## V_O-2H complex in a-InGaZnO with In:Ga:Zn = 1:4:1, averaged over sites
HSE06 results
remark: a learned potential made the glass; not checked against measurements
vacancy-filling energy per H relative to H2 gas, with charge 0 empty and 0 filled and the Fermi energy at the conduction-band minimum (negative if favorable): 0.15 eV
vacancy-filling energy per H relative to H2 gas, with charge +2 empty and 0 filled and the Fermi energy at the conduction-band minimum (negative if favorable): -0.11 eV

## gaseous NbF4(NHMe), name: tetrafluoro(methylamido)niobium
binary-encounter-Bethe (BEB) theory on Hartree-Fock orbitals with an ωB97M-V threshold results
remark: not checked against measurements; Hartree-Fock's electronic state may differ from DFT's
peak electron-impact total ionization cross section (TICS): 11.4 Å²
peak position of the electron-impact ionization cross section: 106 eV